DFT results

Calculations on KLi<sub>2</sub>F<sub>3</sub> (I4/mmm, no. 139) with N12-SX yield a calculated energy band gap of 9.32 eV.